Simulation summary

Compound & Case & Functional & Remark & Result \\
\hline
amorphous oxide of Ga and Zn in the atomic ratio 1:1 & Zn atom (bonded to 4 O and 1 H; to 4 O without the defect; 1.78 Å from the defect) at an O vacancy holding one H (charge +1; as H on metal; the missing O was bonded to 1 Ga and 2 Zn; nearest metals Zn at 1.6 Å, Zn at 1.9 Å, Ga at 2.8 Å, Ga at 3.2 Å and Ga at 3.4 Å) & LAK on r2SCAN geometries & such values missed their lab check; a learned potential made the glass; includes a lasting rearrangement of the glass & nuclear quadrupole coupling constant C_Q of ⁶⁷Zn -16.9 MHz \\
amorphous oxide of Ga and Zn in the atomic ratio 1:2 & Zn atom (bonded to 4 O; 3.84 Å from the defect) (the lower in coupling of 2 such) at an O vacancy (charge 0; the missing O was bonded to 4 Zn; nearest metals Zn at 1.5 Å, Zn at 1.6 Å, Zn at 1.9 Å, Zn at 2.2 Å and Zn at 3.1 Å) & r²SCAN & such values missed their lab check; a learned potential made the glass & nuclear quadrupole coupling constant C_Q of ⁶⁷Zn 24.1 MHz; EFG asymmetry parameter η 0.77 \\
amorphous oxide of In and Zn in the atomic ratio 1:3 & Zn atom (bonded to 4 O and 1 H; to 4 O without the defect; 1.78 Å from the defect) at an O vacancy holding one H (charge +1; as H on metal; the missing O was bonded to 1 In and 3 Zn; nearest metals Zn at 1.8 Å, Zn at 2.0 Å, In at 2.4 Å, Zn at 2.5 Å and Zn at 3.0 Å) & r²SCAN & such values missed their lab check; a learned potential made the glass & nuclear quadrupole coupling constant C_Q of ⁶⁷Zn -10.6 MHz; EFG asymmetry parameter η 0.60 \\
amorphous mixed oxide of indium, gallium and zinc in the atomic proportions 5:1:6 & Zn atom (bonded to 4 O; 3.50 Å from the defect) at an O vacancy (charge +2; the missing O was bonded to 1 In and 2 Zn; nearest metals In at 2.2 Å, Zn at 2.7 Å, Zn at 2.8 Å, Zn at 2.8 Å and Zn at 3.0 Å) & LAK on r2SCAN geometries & such values missed their lab check; a learned potential made the glass; includes a lasting rearrangement of the glass & nuclear quadrupole coupling constant C_Q of ⁶⁷Zn 34.3 MHz \\
amorphous oxide of Ga and Zn in the atomic ratio 1:5 & Zn atom (bonded to 5 O at 1.99 to 2.25 Å), pristine structure from quench run 3 & LAK on r2SCAN geometries & such values missed their lab check; a learned potential made the glass & nuclear quadrupole coupling constant C_Q of ⁶⁷Zn 25.6 MHz \\
amorphous oxide of In and Zn in the atomic ratio 2:1 & Zn atom (bonded to 5 O; 3.50 Å from the defect) at an O vacancy with one H 2.8 Å away (charge -1; as H on metal; the missing O was bonded to 3 In; the metals nearest to the vacant site are In at 1.4 Å, Zn at 2.0 Å, Zn at 2.4 Å, In at 2.5 Å and Zn at 3.2 Å) & r²SCAN & such values missed their lab check; a learned potential made the glass; the structure isn't a minimum in HSE06; it may ionize in a larger cell; metals trap two of the electrons, and in HSE06 such forms are almost never as stable as charge +1 & nuclear quadrupole coupling constant C_Q of ⁶⁷Zn -18.5 MHz; EFG asymmetry parameter η 0.28 \\
amorphous mixed oxide of indium, gallium and zinc in the atomic proportions 1:1:2 & Zn atom (bonded to 4 O at 1.90 to 2.03 Å) (the higher in coupling of 2 such), pristine structure from quench run 8 & LAK on r2SCAN geometries & such values missed their lab check; a learned potential made the glass & nuclear quadrupole coupling constant C_Q of ⁶⁷Zn -17.7 MHz \\
amorphous mixed oxide of indium, gallium and zinc in the atomic proportions 2:1:3 & Zn atom (bonded to 4 O at 1.94 to 2.14 Å), pristine structure from quench run 3 & LAK on r2SCAN geometries & such values missed their lab check; a learned potential made the glass & nuclear quadrupole coupling constant C_Q of ⁶⁷Zn -21.2 MHz \\